Relaxed structures from a DFT study of Bi on As's site in In3AlAs4 (P-43m)

They can include metastable forms and reference structures, such as a clean host or a free molecule. Learned potentials proposed many of the starting structures, and made any amorphous part.

A periodic cell (Al6As23BiIn18), relaxed in r2SCAN+rVV10 with forces of up to 0.12 eV/Å left:
48
Lattice="-5.9727 -5.9727 5.9727 -5.9727 5.9727 5.9727 -5.9727 0 -11.9455" pbc="T T T"
As -7.414 1.426 -7.388
In -8.853 -2.886 -6.048
Al -11.938 -0.005 -5.972
Al -5.944 0.016 -5.979
In -8.96 2.968 -5.949
As -4.52 1.427 -4.553
Bi -10.51 -4.555 -4.536
As -7.353 -1.389 -4.529
As -10.51 1.413 -4.539
In -5.965 -2.984 -2.979
In -14.933 0.027 -2.963
In -8.953 -0.001 -2.984
In -2.991 -0.021 -3.014
In -11.916 2.979 -2.996
In -5.939 2.958 -2.978
In -12.011 -2.873 -2.878
As -10.492 -1.385 -1.374
As -4.528 -1.44 -1.43
As -13.332 1.428 -1.436
As -7.395 1.421 -1.429
As -10.505 4.501 -1.393
In -8.942 -2.985 0.011
Al -11.935 0.016 0.046
Al -5.968 -0.018 -0.016
In -8.958 2.943 0.027
As -13.339 -1.471 1.441
As -7.39 -1.427 1.437
As -4.535 1.416 1.389
As -7.397 4.51 1.432
As -10.507 1.417 1.478
In -5.961 -2.978 2.994
In -8.943 -0.017 3.007
In -2.975 0.03 2.952
In -5.96 2.938 2.958
In -14.817 -0.088 3.104
As -7.431 -4.547 4.502
As -4.525 -1.392 4.512
As -7.394 1.423 4.546
As -4.527 4.484 4.502
As -10.504 -1.441 4.552
As -13.322 1.436 4.594
Al -6.085 5.834 5.845
In -8.944 -2.989 5.977
Al -11.927 -0.027 6.003
In -8.984 2.944 5.977
As -7.425 -1.398 7.409
As -10.528 1.416 7.428
As -7.435 4.49 7.404

A periodic cell (Al6As23BiIn18, charge +2), relaxed in r2SCAN+rVV10:
48
Lattice="-5.9727 -5.9727 5.9727 -5.9727 5.9727 5.9727 -5.9727 0 -11.9455" pbc="T T T"
As -10.512 -1.422 -7.393
As -7.443 1.432 -7.37
In -8.776 -2.894 -6.051
Al -5.967 0.063 -5.966
In -9.014 2.97 -5.975
Bi -10.575 -4.56 -4.59
As -4.521 1.464 -4.558
As -7.346 -1.362 -4.524
As -10.519 1.414 -4.546
In -5.943 -2.956 -2.982
In -8.96 0.012 -2.984
In -3.014 -0.011 -3.023
In -11.942 2.967 -3.037
In -12.04 -2.871 -2.833
As -13.332 1.419 -1.469
As -10.491 -1.371 -1.38
As -4.533 -1.411 -1.423
As -7.398 1.442 -1.437
As -10.566 4.556 -1.434
In -8.944 -2.949 0.024
Al -11.928 0.046 0.009
Al -5.968 0.001 -0.001
In -8.952 2.976 -0.004
As -13.355 -1.445 1.379
As -7.383 -1.41 1.446
As -4.526 1.421 1.401
As -10.524 1.455 1.447
As -7.404 4.546 1.413
In -5.99 2.929 2.925
In -11.926 -2.988 3
In -5.967 -2.985 2.992
In -8.967 0.004 2.969
In -2.991 0.016 2.971
In -14.712 -0.158 3.169
As -7.419 -4.545 4.517
As -10.508 -1.418 4.543
As -7.406 1.416 4.526
As -4.548 4.48 4.461
As -13.326 1.489 4.588
Al -6.134 5.744 5.811
In -8.994 2.924 5.948
In -8.96 -2.985 5.965
Al -11.919 -0.01 5.995
Al -5.98 0 5.974
As -7.42 -1.411 7.399
As -10.532 1.434 7.417
As -7.479 4.479 7.405
In -8.974 0.016 8.954

A periodic cell (Al6As23BiIn18, charge +4), relaxed in r2SCAN+rVV10 with forces of up to 0.12 eV/Å left:
48
Lattice="-5.9727 -5.9727 5.9727 -5.9727 5.9727 5.9727 -5.9727 0 -11.9455" pbc="T T T"
As -10.543 -1.464 -7.367
As -7.446 1.393 -7.406
In -8.719 -2.931 -6.146
In -8.967 2.987 -5.958
Al -11.918 -0.01 -5.939
Al -5.997 0.032 -5.949
Bi -10.513 -4.83 -4.907
As -10.456 1.4 -4.558
As -4.587 1.506 -4.583
As -7.371 -1.421 -4.522
In -11.845 3.002 -3.086
In -14.88 0.013 -2.978
In -8.912 0.019 -2.973
In -3.114 0.01 -3.049
In -12.077 -2.879 -2.806
As -13.227 1.423 -1.543
As -10.448 -1.416 -1.417
As -4.546 -1.403 -1.395
As -7.379 1.467 -1.436
As -10.562 4.568 -1.412
As -16.493 -1.272 -1.275
Al -0.578 -0.307 -0.189
In -8.924 -2.96 0.038
Al -5.978 0.037 0.023
Al -11.885 0.055 -0.019
In -8.95 2.979 0.001
As -13.364 -1.372 1.37
As -10.49 1.441 1.45
As -7.441 4.587 1.445
As -1.638 -1.562 1.531
As -7.361 -1.417 1.452
As -4.562 1.487 1.46
In -5.94 -3.01 2.972
In -11.934 -2.926 3.013
In -8.91 0.023 2.969
In -3.093 0.02 3.012
In -11.891 3.008 2.985
In -6.062 2.988 2.971
In -14.735 -0.112 3.221
As -7.502 -4.492 4.485
As -10.506 -1.364 4.539
As -7.378 1.436 4.603
As -13.296 1.498 4.606
In -9.029 -2.966 5.96
Al -11.938 -0.019 6.006
In -9.066 2.877 5.969
As -7.395 -1.474 7.374
As -10.54 1.355 7.444

A periodic cell (Al6As23BiIn18, charge -2), relaxed in r2SCAN+rVV10 with forces of up to 0.11 eV/Å left:
48
Lattice="-5.9727 -5.9727 5.9727 -5.9727 5.9727 5.9727 -5.9727 0 -11.9455" pbc="T T T"
In -8.929 0.01 -8.962
As -7.422 1.493 -7.431
Al -6 0.046 -6.011
In -9.013 2.99 -6.019
In -9.017 -2.99 -5.946
As -7.413 -1.365 -4.6
As -4.497 1.405 -4.578
As -10.512 1.43 -4.542
Bi -10.165 -4.912 -4.209
In -11.895 -2.984 -3.055
In -5.985 -2.883 -3.033
In -14.926 0.018 -2.975
In -8.937 -0.009 -2.966
In -2.933 0.007 -2.987
In -11.98 3.004 -3.048
As -4.53 -1.388 -1.457
As -13.388 1.49 -1.465
As -7.384 -4.343 -1.409
As -10.564 -1.365 -1.437
As -7.41 1.455 -1.428
As -10.624 4.546 -1.443
In -9.002 -2.886 -0.001
Al -11.985 0.036 -0.033
Al -5.992 0.007 -0.031
In -9.083 2.959 0.019
As -13.385 -1.435 1.304
As -7.409 -1.387 1.446
As -1.477 -1.432 1.366
As -4.534 1.414 1.408
As -7.44 4.515 1.406
As -10.568 1.386 1.489
In -11.936 -2.994 2.894
In -5.991 2.968 2.933
In -5.946 -2.963 2.955
In -8.957 -0.006 3.037
In -14.05 -0.851 3.856
As -7.376 -4.501 4.527
As -10.533 -1.445 4.535
As -4.544 -1.398 4.529
As -4.589 4.531 4.478
As -7.41 1.461 4.553
Al -12.033 0.013 5.9
In -8.955 -2.973 5.963
Al -5.98 0.023 5.968
In -9.024 2.973 5.97
As -7.404 -1.409 7.394
As -10.544 1.389 7.388
Al -11.947 0.008 11.915

A periodic cell (Al6As23BiIn18, charge +1, atomic moments summing to 0.7 μB), relaxed in r2SCAN+rVV10:
48
Lattice="-5.9727 -5.9727 5.9727 -5.9727 5.9727 5.9727 -5.9727 0 -11.9455" pbc="T T T"
As -10.507 -1.428 -7.406
As -7.441 1.42 -7.376
In -8.779 -2.891 -6.065
Al -5.959 0.04 -5.974
In -8.995 2.969 -5.965
Bi -10.552 -4.562 -4.572
As -4.522 1.442 -4.557
As -7.34 -1.384 -4.524
As -10.512 1.406 -4.545
In -8.952 0.001 -2.989
In -3.003 -0.022 -3.022
In -11.928 2.969 -3.029
In -5.944 2.97 -2.976
In -12.037 -2.874 -2.837
As -13.323 1.409 -1.467
As -10.482 -1.388 -1.382
As -4.529 -1.431 -1.431
As -7.393 1.426 -1.441
As -10.542 4.535 -1.427
In -8.939 -2.973 0.02
Al -11.919 0.027 0.018
Al -5.968 -0.014 -0.015
In -8.945 2.964 -0.002
As -13.341 -1.461 1.395
As -7.382 -1.425 1.438
As -10.507 1.438 1.45
As -4.528 1.405 1.395
As -7.4 4.527 1.416
In -5.978 2.927 2.932
In -5.963 -2.991 2.986
In -8.951 -0.01 2.982
In -2.983 0.004 2.96
In -11.916 2.997 2.989
In -14.732 -0.135 3.145
As -7.427 -4.552 4.499
As -10.502 -1.433 4.544
As -7.396 1.411 4.532
As -4.543 4.472 4.472
As -13.313 1.463 4.595
Al -6.118 5.778 5.815
In -8.951 -2.997 5.965
Al -11.918 -0.022 5.997
Al -5.972 -0.008 5.972
In -8.989 2.928 5.951
As -7.416 -1.42 7.4
As -10.522 1.419 7.418
As -7.459 4.473 7.396
In -8.968 0.005 8.958

A periodic cell (Al12As47BiIn36, charge +1, atomic moments summing to 0.6 μB), relaxed in r2SCAN+rVV10 with forces of up to 0.23 eV/Å left:
96
Lattice="5.9727 11.9455 5.9727 5.9727 5.9727 -11.9455 -5.9727 11.9455 -5.9727" pbc="T T T"
In 0.019 14.925 -14.93
As 1.446 16.449 -13.338
In 2.996 8.946 -11.935
Al 0.015 11.934 -11.944
In -2.97 14.927 -11.944
In 3.01 14.905 -11.919
Al 0.026 17.91 -11.931
In 3.004 20.901 -11.923
As 4.524 10.54 -10.514
As 1.433 13.359 -10.515
As -1.416 16.483 -10.512
As 4.557 16.482 -10.509
As 1.442 19.343 -10.506
As 4.556 22.466 -10.501
In 2.988 5.977 -8.963
In 0.009 8.956 -8.951
In -2.983 11.948 -8.961
In 0.027 14.933 -8.969
In 3.01 17.919 -8.954
In 2.98 11.963 -8.943
In 5.98 14.922 -8.95
In 0.017 20.905 -8.948
In 5.989 20.905 -8.948
In 3 23.896 -8.947
In 5.898 9.087 -8.838
As 4.541 7.382 -7.375
As 1.444 10.51 -7.397
As -1.391 13.353 -7.411
As 4.558 13.364 -7.388
As 1.452 16.479 -7.408
As 7.412 16.479 -7.404
As 4.567 19.34 -7.395
As 1.446 22.46 -7.396
As 7.422 22.458 -7.396
As 4.564 25.315 -7.393
As 7.428 10.558 -7.344
In -2.851 15.055 -6.052
Al 0.011 5.959 -5.964
In -2.974 8.95 -5.962
In 2.984 8.958 -5.953
Al 0.026 11.934 -5.954
In 3.005 14.931 -5.964
In 8.931 14.886 -5.973
Al 0.051 17.927 -5.98
Al 5.986 17.902 -5.969
In 3.018 20.913 -5.975
Al 5.969 11.954 -5.93
As 1.473 19.34 -4.563
As 1.442 7.382 -4.544
As -1.379 10.473 -4.534
As 4.544 10.505 -4.528
Bi -4.539 13.358 -4.548
As 1.449 13.37 -4.537
As 7.388 13.367 -4.509
As 10.475 16.434 -4.538
As -1.363 16.53 -4.521
As 4.556 16.486 -4.533
As 7.402 19.343 -4.543
As 4.559 22.466 -4.534
In 0.021 2.973 -2.982
In -2.972 5.972 -2.978
In 3.015 5.987 -2.996
In 0.04 8.93 -2.968
In 3 11.947 -2.968
In 0.035 14.93 -2.972
In 5.978 14.939 -2.962
In -2.976 17.923 -2.981
In 3.008 17.923 -2.978
In 0.011 20.859 -3.018
In -2.836 11.847 -2.849
As 1.443 4.564 -1.452
As 1.443 22.409 -1.474
As -1.408 7.386 -1.417
As 4.568 7.391 -1.421
As 1.446 10.509 -1.421
As -1.36 13.383 -1.369
As 4.56 13.367 -1.412
As 1.455 16.495 -1.42
As 7.419 16.491 -1.421
As -1.414 19.335 -1.422
As 4.564 19.341 -1.416
Al 0.021 5.967 0.014
In 3.006 8.949 0.002
Al 0.041 11.931 0.034
Al 5.984 11.93 0.009
In 3.007 14.932 0.012
Al 0.015 17.91 0.009
As 1.442 7.399 1.434
As 4.551 10.506 1.436
As 1.44 13.384 1.432
As 7.412 13.37 1.423
As 4.559 16.485 1.445
As 1.442 19.34 1.433
In 2.973 11.939 2.967
As 4.52 13.364 4.511
Al 5.853 11.799 5.85

A periodic cell (Al12As47BiIn36), relaxed in r2SCAN+rVV10:
96
Lattice="5.9727 11.9455 5.9727 5.9727 5.9727 -11.9455 -5.9727 11.9455 -5.9727" pbc="T T T"
Bi 1.426 19.351 -16.49
In 0.007 14.934 -14.935
As 1.428 16.466 -13.344
Al 0.002 11.947 -11.951
In 2.987 8.959 -11.94
In 2.994 14.917 -11.93
Al 0.003 17.924 -11.943
In 2.986 20.91 -11.933
As 4.514 10.554 -10.515
As 1.425 13.373 -10.526
As -1.426 16.495 -10.523
As 4.551 16.491 -10.516
As 1.428 19.35 -10.513
As 4.548 22.473 -10.514
In 2.986 5.983 -8.962
In -0.002 8.965 -8.958
In -2.987 11.955 -8.962
In 2.964 11.968 -8.951
In 0.018 14.942 -8.984
In 5.97 14.931 -8.955
In 2.997 17.926 -8.962
In 5.976 20.912 -8.959
In 2.988 23.896 -8.955
In 5.885 9.079 -8.843
As 4.514 7.406 -7.369
As 1.423 10.522 -7.399
As -1.396 13.379 -7.432
As 4.54 13.38 -7.394
As 1.438 16.493 -7.413
As 7.396 16.488 -7.401
As 4.553 19.352 -7.403
As 1.432 22.468 -7.398
As 7.405 22.464 -7.401
As 4.548 25.324 -7.403
As 7.414 10.571 -7.349
In -2.871 15.049 -6.061
In 2.99 2.991 -5.977
Al -0.004 5.975 -5.973
In -2.987 8.961 -5.966
In 2.963 8.968 -5.955
Al 0.003 11.951 -5.971
In 2.988 14.942 -5.969
In 8.924 14.898 -5.977
Al 0.031 17.938 -5.99
Al 5.976 17.92 -5.973
In 3.004 20.92 -5.978
Al 5.957 11.966 -5.942
As 1.456 19.348 -4.567
As 1.419 7.401 -4.547
As -1.398 10.495 -4.544
As 4.533 10.521 -4.536
As 1.431 13.377 -4.545
As 7.38 13.376 -4.517
As 10.472 16.446 -4.547
As -1.376 16.543 -4.534
As 4.549 16.496 -4.543
As 7.399 19.352 -4.542
As 4.551 22.474 -4.544
In 0.007 2.987 -2.988
In -2.982 5.974 -2.985
In 2.995 5.995 -3.009
In 0.016 8.946 -2.979
In 5.976 8.97 -2.986
In 2.984 11.954 -2.977
In 0.012 14.938 -2.988
In 5.969 14.948 -2.97
In 2.992 17.923 -2.987
In -0.003 20.871 -3.023
In -2.877 11.867 -2.876
As 1.43 4.58 -1.459
As 1.43 22.418 -1.476
As -1.426 7.402 -1.427
As 4.552 7.407 -1.434
As 1.431 10.518 -1.423
As -1.384 13.396 -1.385
As 4.544 13.38 -1.421
As 1.433 16.5 -1.426
As 7.403 16.502 -1.423
As -1.429 19.346 -1.43
As 4.544 19.351 -1.427
Al 0.001 5.976 0
In 2.991 8.958 -0.003
Al 0.02 11.946 0.019
Al 5.974 11.948 0.001
In 2.988 14.939 0.002
Al 0.001 17.923 0
As 1.425 7.405 1.425
As 4.546 10.516 1.421
As 1.428 13.385 1.428
As 7.404 13.379 1.424
As 4.547 16.492 1.429
As 1.431 19.347 1.431
In 2.984 5.983 2.982
In 2.964 11.937 2.962
As 4.505 13.375 4.503
Al 5.849 11.816 5.846

A periodic cell (Al6As23BiIn18, charge +1, net moment 1 μB), relaxed in HSE06:
48
Lattice="-5.9727 -5.9727 5.9727 -5.9727 5.9727 5.9727 -5.9727 0 -11.9455" pbc="T T T"
As -10.507 -1.445 -7.397
As -7.446 1.417 -7.38
In -8.772 -2.902 -6.058
Al -11.944 -0.011 -5.968
Al -5.958 0.044 -5.972
In -8.999 2.968 -5.967
Bi -10.566 -4.551 -4.575
As -4.521 1.444 -4.552
As -7.341 -1.388 -4.523
As -10.509 1.406 -4.543
In -8.953 -0.001 -2.99
In -3.001 -0.022 -3.02
In -11.93 2.97 -3.034
In -12.033 -2.884 -2.835
As -13.326 1.406 -1.47
As -10.481 -1.393 -1.384
As -4.525 -1.437 -1.433
As -7.397 1.427 -1.445
As -10.544 4.547 -1.445
In -8.941 -2.976 0.02
Al -11.913 0.031 0.018
Al -5.968 -0.016 -0.019
In -8.946 2.972 -0.01
As -13.349 -1.457 1.39
As -7.384 -1.428 1.436
As -10.497 1.443 1.449
As -4.532 1.404 1.397
As -7.402 4.523 1.42
In -5.975 2.929 2.937
In -11.921 -2.999 2.994
In -5.965 -2.993 2.984
In -8.948 -0.013 2.985
In -2.992 -0.002 2.962
In -11.912 2.996 2.987
In -14.721 -0.123 3.144
As -7.432 -4.548 4.497
As -10.502 -1.437 4.543
As -7.394 1.411 4.533
As -4.543 4.48 4.477
As -13.308 1.467 4.597
Al -6.117 5.793 5.819
In -8.953 -2.999 5.968
Al -11.917 -0.024 6
In -8.984 2.93 5.953
As -7.413 -1.431 7.405
As -10.519 1.421 7.417
As -7.457 4.48 7.399
In -8.97 0.003 8.954

A periodic cell (Al6As23BiIn18), relaxed in HSE06:
48
Lattice="-5.9727 -5.9727 5.9727 -5.9727 5.9727 5.9727 -5.9727 0 -11.9455" pbc="T T T"
As -7.414 1.426 -7.388
In -8.853 -2.886 -6.048
Al -11.938 -0.005 -5.972
Al -5.944 0.016 -5.979
In -8.96 2.968 -5.949
As -4.52 1.427 -4.553
Bi -10.51 -4.555 -4.536
As -7.353 -1.389 -4.529
As -10.51 1.413 -4.539
In -5.965 -2.984 -2.979
In -14.933 0.027 -2.963
In -8.953 -0.001 -2.984
In -2.991 -0.021 -3.014
In -11.916 2.979 -2.996
In -5.939 2.958 -2.978
In -12.011 -2.873 -2.878
As -10.492 -1.385 -1.374
As -4.528 -1.44 -1.43
As -13.332 1.428 -1.436
As -7.395 1.421 -1.429
As -10.505 4.501 -1.393
In -8.942 -2.985 0.011
Al -11.935 0.016 0.046
Al -5.968 -0.018 -0.016
In -8.958 2.943 0.027
As -13.339 -1.471 1.441
As -7.39 -1.427 1.437
As -4.535 1.416 1.389
As -7.397 4.51 1.432
As -10.507 1.417 1.478
In -5.961 -2.978 2.994
In -8.943 -0.017 3.007
In -2.975 0.03 2.952
In -5.96 2.938 2.958
In -14.817 -0.088 3.104
As -7.431 -4.547 4.502
As -4.525 -1.392 4.512
As -7.394 1.423 4.546
As -4.527 4.484 4.502
As -10.504 -1.441 4.552
As -13.322 1.436 4.594
Al -6.085 5.834 5.845
In -8.944 -2.989 5.977
Al -11.927 -0.027 6.003
In -8.984 2.944 5.977
As -7.425 -1.398 7.409
As -10.528 1.416 7.428
As -7.435 4.49 7.404

A periodic cell (Al6As23BiIn18, charge +2), relaxed in HSE06:
48
Lattice="-5.9727 -5.9727 5.9727 -5.9727 5.9727 5.9727 -5.9727 0 -11.9455" pbc="T T T"
As -10.516 -1.467 -7.366
As -7.476 1.424 -7.357
In -8.723 -2.91 -6.053
Al -11.952 -0.01 -5.956
Al -5.979 0.076 -5.954
In -9.041 2.977 -5.971
Bi -10.649 -4.518 -4.641
As -7.343 -1.377 -4.511
As -10.517 1.406 -4.539
As -4.525 1.466 -4.544
In -11.942 2.976 -3.059
In -5.923 -2.951 -2.988
In -8.957 0.016 -2.985
In -3.014 -0.016 -3.012
In -12.062 -2.874 -2.786
As -13.315 1.411 -1.488
As -7.405 1.45 -1.45
As -10.586 4.608 -1.486
As -10.475 -1.388 -1.384
As -4.532 -1.418 -1.423
In -8.946 -2.952 0.039
Al -5.978 0.002 -0.013
Al -11.901 0.055 -0.001
In -8.943 3.009 -0.024
As -13.369 -1.426 1.351
As -7.384 -1.417 1.448
As -4.535 1.402 1.41
As -10.501 1.471 1.435
As -7.406 4.552 1.413
In -5.999 2.928 2.921
In -11.936 -2.971 2.997
In -5.972 -2.99 2.984
In -8.953 0.01 2.975
In -3.005 -0.005 2.976
In -14.631 -0.157 3.212
As -7.426 -4.538 4.516
As -10.504 -1.418 4.539
As -7.396 1.409 4.535
As -4.557 4.472 4.453
As -13.297 1.51 4.611
Al -6.154 5.73 5.797
In -8.997 2.925 5.94
In -8.974 -2.992 5.968
Al -11.906 -0.006 6.005
As -7.419 -1.439 7.409
As -10.514 1.432 7.425
As -7.493 4.471 7.403
In -8.979 0.006 8.954

A periodic cell (Al6As23BiIn18, charge +4), relaxed in HSE06 with forces of up to 0.11 eV/Å left:
48
Lattice="-5.9727 -5.9727 5.9727 -5.9727 5.9727 5.9727 -5.9727 0 -11.9455" pbc="T T T"
As -7.412 1.411 -7.423
In -8.725 -2.91 -6.187
Al -11.902 0.016 -5.962
In -8.958 2.966 -5.961
Al -5.989 0.044 -5.923
Bi -10.391 -5.145 -5.205
As -10.46 1.414 -4.564
As -7.404 -1.421 -4.527
As -4.577 1.502 -4.539
In -11.837 3.007 -3.085
In -5.928 -2.926 -2.996
In -8.925 0.035 -2.983
In -3.07 0.027 -2.999
In -14.838 0.078 -3.047
In -12.177 -2.683 -2.685
As -13.206 1.442 -1.547
As -10.426 -1.369 -1.362
As -4.552 -1.386 -1.396
As -7.405 1.477 -1.429
As -10.582 4.563 -1.401
As -16.415 -1.217 -1.289
Al -6 0.036 0.016
Al -11.873 0.101 0.013
In -8.978 2.979 0.012
In -8.936 -2.976 0.058
As -13.416 -1.322 1.362
As -4.563 1.477 1.447
As -7.46 4.607 1.427
As -7.388 -1.415 1.455
As -10.487 1.464 1.491
As -1.69 -1.626 1.559
In -6.151 2.932 2.892
In -5.948 -2.977 2.965
In -11.957 -2.926 3.023
In -8.92 0.018 2.993
In -3.079 0.045 3.005
In -14.659 -0.196 3.356
As -10.494 -1.392 4.541
As -7.38 -4.511 4.587
As -4.559 -1.448 4.559
As -7.399 1.448 4.606
As -13.273 1.527 4.621
Al -6.612 5.455 5.728
In -9.01 -2.985 5.974
Al -11.922 -0.023 5.996
In -9.118 2.875 5.959
As -7.389 -1.45 7.348
As -10.571 1.364 7.451

A periodic cell (Al6As23BiIn18, charge -2), relaxed in HSE06:
48
Lattice="-5.9727 -5.9727 5.9727 -5.9727 5.9727 5.9727 -5.9727 0 -11.9455" pbc="T T T"
In -8.931 0.015 -8.973
As -7.415 1.489 -7.441
Al -6.002 0.042 -6.005
In -9.003 2.988 -6.016
In -9.027 -3.003 -5.936
As -7.423 -1.377 -4.6
As -4.504 1.417 -4.579
As -13.375 -1.409 -4.537
As -10.51 1.432 -4.542
Bi -10.163 -4.913 -4.205
In -11.881 -2.997 -3.061
In -5.984 -2.885 -3.031
In -14.936 0.027 -2.975
In -8.942 -0.014 -2.973
In -2.943 0.009 -3
In -11.981 3.001 -3.043
As -4.519 -1.395 -1.454
As -13.395 1.487 -1.456
As -10.634 4.549 -1.45
As -7.39 -4.343 -1.415
As -10.561 -1.375 -1.444
As -7.416 1.46 -1.435
In -8.998 -2.887 0
Al -11.976 0.035 -0.032
Al -5.996 0.004 -0.038
In -9.078 2.973 0.006
As -13.386 -1.43 1.299
As -1.466 -1.427 1.367
As -4.537 1.416 1.397
As -7.436 4.506 1.413
As -7.405 -1.389 1.454
As -10.559 1.399 1.486
In -11.945 -2.982 2.898
In -5.977 2.97 2.944
In -5.948 -2.969 2.965
In -8.964 -0.005 3.034
In -14.076 -0.832 3.832
As -7.385 -4.515 4.526
As -10.529 -1.452 4.539
As -4.534 -1.4 4.528
As -7.408 1.458 4.55
As -4.583 4.539 4.495
Al -12.044 0.006 5.892
Al -5.96 -5.944 5.959
In -8.944 -2.973 5.966
Al -5.977 0.019 5.97
In -9.016 2.968 5.98
As -10.553 1.388 7.388

A periodic cell (Al6As23BiIn18, charge +1, net moment 1 μB), relaxed in DD-RSH-CAM:
48
Lattice="-5.9727 -5.9727 5.9727 -5.9727 5.9727 5.9727 -5.9727 0 -11.9455" pbc="T T T"
As -10.509 -1.441 -7.394
As -7.444 1.414 -7.377
In -8.774 -2.903 -6.056
Al -11.944 -0.011 -5.968
Al -5.958 0.045 -5.972
In -9 2.968 -5.967
Bi -10.567 -4.558 -4.578
As -4.523 1.442 -4.555
As -7.338 -1.384 -4.526
As -10.512 1.402 -4.546
In -8.953 -0.001 -2.99
In -3 -0.022 -3.02
In -11.929 2.969 -3.034
In -12.032 -2.885 -2.835
As -13.322 1.403 -1.467
As -10.483 -1.39 -1.38
As -4.528 -1.433 -1.43
As -7.395 1.425 -1.442
As -10.548 4.549 -1.441
In -8.94 -2.975 0.02
Al -11.913 0.031 0.019
Al -5.969 -0.016 -0.02
In -8.948 2.972 -0.01
As -13.346 -1.454 1.386
As -7.381 -1.425 1.434
As -10.5 1.44 1.448
As -4.535 1.401 1.392
As -7.399 4.525 1.416
In -5.975 2.929 2.936
In -11.922 -2.999 2.992
In -5.965 -2.993 2.985
In -8.948 -0.013 2.985
In -2.992 -0.001 2.962
In -11.913 2.997 2.987
In -14.724 -0.122 3.142
As -7.428 -4.551 4.5
As -10.505 -1.434 4.546
As -7.391 1.408 4.535
As -4.544 4.481 4.478
As -13.305 1.465 4.599
Al -6.116 5.791 5.819
In -8.953 -2.999 5.968
Al -11.918 -0.023 5.999
In -8.985 2.929 5.953
As -7.41 -1.428 7.402
As -10.523 1.419 7.415
As -7.455 4.482 7.397
In -8.97 0.004 8.954

A periodic cell (Al6As23BiIn18), relaxed in DD-RSH-CAM with forces of up to 0.14 eV/Å left:
48
Lattice="-5.9727 -5.9727 5.9727 -5.9727 5.9727 5.9727 -5.9727 0 -11.9455" pbc="T T T"
As -7.414 1.426 -7.388
In -8.853 -2.886 -6.048
Al -11.938 -0.005 -5.972
Al -5.944 0.016 -5.979
In -8.96 2.968 -5.949
As -4.52 1.427 -4.553
Bi -10.51 -4.555 -4.536
As -7.353 -1.389 -4.529
As -10.51 1.413 -4.539
In -5.965 -2.984 -2.979
In -14.933 0.027 -2.963
In -8.953 -0.001 -2.984
In -2.991 -0.021 -3.014
In -11.916 2.979 -2.996
In -5.939 2.958 -2.978
In -12.011 -2.873 -2.878
As -10.492 -1.385 -1.374
As -4.528 -1.44 -1.43
As -13.332 1.428 -1.436
As -7.395 1.421 -1.429
As -10.505 4.501 -1.393
In -8.942 -2.985 0.011
Al -11.935 0.016 0.046
Al -5.968 -0.018 -0.016
In -8.958 2.943 0.027
As -13.339 -1.471 1.441
As -7.39 -1.427 1.437
As -4.535 1.416 1.389
As -7.397 4.51 1.432
As -10.507 1.417 1.478
In -5.961 -2.978 2.994
In -8.943 -0.017 3.007
In -2.975 0.03 2.952
In -5.96 2.938 2.958
In -14.817 -0.088 3.104
As -7.431 -4.547 4.502
As -4.525 -1.392 4.512
As -7.394 1.423 4.546
As -4.527 4.484 4.502
As -10.504 -1.441 4.552
As -13.322 1.436 4.594
Al -6.085 5.834 5.845
In -8.944 -2.989 5.977
Al -11.927 -0.027 6.003
In -8.984 2.944 5.977
As -7.425 -1.398 7.409
As -10.528 1.416 7.428
As -7.435 4.49 7.404

A periodic cell (Al6As23BiIn18, charge +2), relaxed in DD-RSH-CAM:
48
Lattice="-5.9727 -5.9727 5.9727 -5.9727 5.9727 5.9727 -5.9727 0 -11.9455" pbc="T T T"
As -10.519 -1.459 -7.362
As -7.469 1.421 -7.356
In -8.73 -2.912 -6.049
Al -11.951 -0.007 -5.957
Al -5.978 0.077 -5.954
In -9.039 2.975 -5.972
Bi -10.643 -4.532 -4.638
As -7.339 -1.371 -4.515
As -10.52 1.403 -4.542
As -4.527 1.464 -4.548
In -11.942 2.974 -3.056
In -5.926 -2.951 -2.987
In -8.957 0.015 -2.984
In -3.012 -0.014 -3.012
In -12.055 -2.877 -2.792
As -13.314 1.406 -1.483
As -10.591 4.609 -1.478
As -10.479 -1.382 -1.38
As -4.534 -1.412 -1.419
As -7.4 1.447 -1.445
In -8.944 -2.95 0.037
Al -5.978 0.002 -0.012
Al -11.904 0.054 0
In -8.948 3.008 -0.026
As -13.368 -1.422 1.346
As -7.379 -1.411 1.446
As -4.536 1.399 1.404
As -10.508 1.466 1.434
As -7.404 4.555 1.408
In -5.999 2.926 2.919
In -11.938 -2.969 2.994
In -5.97 -2.988 2.986
In -8.954 0.009 2.974
In -3.006 -0.004 2.978
In -14.645 -0.147 3.202
As -7.417 -4.542 4.523
As -10.509 -1.415 4.542
As -7.393 1.407 4.537
As -4.558 4.474 4.453
As -13.295 1.506 4.614
Al -6.152 5.724 5.798
In -8.997 2.923 5.941
In -8.972 -2.991 5.968
Al -11.908 -0.006 6.004
As -7.413 -1.435 7.403
As -10.52 1.428 7.422
As -7.491 4.474 7.402
In -8.975 0.005 8.952

A periodic cell (Al6As23BiIn18, charge +4), relaxed in DD-RSH-CAM:
48
Lattice="-5.9727 -5.9727 5.9727 -5.9727 5.9727 5.9727 -5.9727 0 -11.9455" pbc="T T T"
As -10.533 -1.439 -7.381
As -7.401 1.409 -7.424
In -8.738 -2.92 -6.182
Al -11.902 0.02 -5.96
In -8.948 2.967 -5.96
Al -5.989 0.041 -5.924
Bi -10.485 -5.122 -5.24
As -10.455 1.41 -4.565
As -7.406 -1.421 -4.531
As -4.58 1.5 -4.543
In -11.831 3.003 -3.08
In -5.923 -2.918 -2.994
In -8.916 0.038 -2.977
In -3.064 0.035 -2.999
In -14.826 0.067 -3.045
In -12.155 -2.692 -2.698
As -13.202 1.436 -1.537
As -10.42 -1.364 -1.356
As -4.547 -1.373 -1.385
As -7.394 1.483 -1.426
As -10.581 4.578 -1.408
As -16.421 -1.211 -1.273
Al -6 0.045 0.024
Al -11.873 0.095 0.019
In -8.983 2.983 0.007
In -8.93 -2.978 0.059
As -13.402 -1.327 1.364
As -7.464 4.612 1.421
As -7.38 -1.415 1.455
As -10.488 1.465 1.489
As -4.568 1.488 1.451
As -1.717 -1.654 1.578
In -6.135 2.967 2.908
In -5.934 -2.977 2.964
In -11.955 -2.916 3.014
In -8.909 0.027 2.992
In -3.082 0.054 3.008
In -14.675 -0.172 3.321
As -10.486 -1.388 4.538
As -7.345 -4.52 4.614
As -13.27 1.526 4.616
As -7.386 1.458 4.608
Al -6.658 5.39 5.718
In -9.006 -2.989 5.97
Al -11.929 -0.032 5.985
In -9.138 2.851 5.959
As -7.379 -1.455 7.341
As -10.581 1.336 7.455
